At the LAK ΔSCF on r2SCAN geometries level, a Zn atom (neighbours O at 1.99, 1.99 and 2.03 Å; H at 1.76 Å; nearest metal Ga at 2.89 Å; 1.76 Å from the defect) at an O vacancy holding one H (charge +1; as H on metal; the missing O was bonded to 3 In and 1 Zn; nearest metals In at 1.8 Å, In at 2.5 Å, In at 2.8 Å, In at 2.9 Å and Zn at 3.0 Å) in reduced-density amorphous InGaZnO$_4$ (ρ = 5.53 g cm⁻³) (remark: not checked against measurements; a learned potential made the glass; without the cell's charged background, about 0.2 eV higher per unit of positive charge) shows a core-level Zn 2p binding-energy shift (relative to its element's mean in the defect-free film) of 0.56 eV.